At the HSE06 + SOC level, electrons in SrHfTeO6 [P-31c] shows a Seebeck coefficient at 900 K and a carrier concentration of 1e+18 cm⁻³ of -614 μV/K, a Seebeck coefficient at 900 K and a carrier concentration of 1e+19 cm⁻³ of -416 μV/K, a Seebeck coefficient at 900 K and a carrier concentration of 1e+20 cm⁻³ of -229 μV/K and a Seebeck coefficient at 900 K and a carrier concentration of 1e+21 cm⁻³ of -81 μV/K.
According to HSE06, CaY2SnO6 [R3] has an electronic contribution to the dielectric constant of 3.58, an optical refractive index of 1.89, a refractive index anisotropy (Δn) of 0.046, a R (below E$_{g}$) of 0.095 and an α$_{e}$ of 15.3 Å³ per formula unit.
At the r²SCAN level, rhombohedral BiMg$_{2}$InO$_{6}$ [R3] shows a one-dimensional r.m.s. amplitude of vibration of bismuth atoms at 298 K of 0.056 Å, a one-dimensional r.m.s. amplitude of vibration of magnesium atoms at 298 K of 0.073 Å, a one-dimensional r.m.s. amplitude of vibration of indium atoms at 298 K of 0.064 Å and a one-dimensional r.m.s. amplitude of vibration of oxygen atoms at 298 K of 0.074 Å.
According to r²SCAN, orthorhombic In$_{2}$IrO$_{6}$ [Pnnm] (at 600 K) has a 50% thermal conductivity accumulation frequency at 100 nm grain size of 60 1/cm and a 90% thermal conductivity accumulation frequency at 100 nm grain size of 173 1/cm.
At the HSE06 + SOC level, mobile holes (h⁺) in orthorhombic PbPdO$_{2}$ [Imma] shows a Seebeck coefficient at 600 K and a carrier concentration of 1e+18 cm⁻³ of 468 μV/K, a Seebeck coefficient at 600 K and a carrier concentration of 1e+19 cm⁻³ of 273 μV/K and a Seebeck coefficient at 600 K and a carrier concentration of 1e+20 cm⁻³ of 109 μV/K.
At the HSE06 + SOC level, mobile holes (h⁺) in Suzuki-type Li$_{6}$MgBr$_{8}$ shows a Seebeck coefficient at 900 K and a carrier concentration of 1e+18 cm⁻³ of 787 μV/K, a Seebeck coefficient at 900 K and a carrier concentration of 1e+19 cm⁻³ of 588 μV/K, a Seebeck coefficient at 900 K and a carrier concentration of 1e+20 cm⁻³ of 391 μV/K and a Seebeck coefficient at 900 K and a carrier concentration of 1e+21 cm⁻³ of 199 μV/K.
At the r²SCAN level, IrGe [Pnma] shows an α$_{a}$ (300 K) of 10.1 ppm/°C, a b-axis CTE at 300 K of 5.2 ppm/°C and a c-axis CTE at 300 K of 10.2 ppm/°C.
According to HSE06 + SOC, electron transport in cubic Mg$_{3}$ZnS$_{4}$ [P$\bar{4}$3m] has a maximum S²σ/τ at 300 K of 2.1 ×10¹⁰ W/(m K² s), a maximum S²σ/τ at 600 K of 5.6 ×10¹⁰ W/(m K² s) and a maximum S²σ/τ at 900 K of 13 ×10¹⁰ W/(m K² s).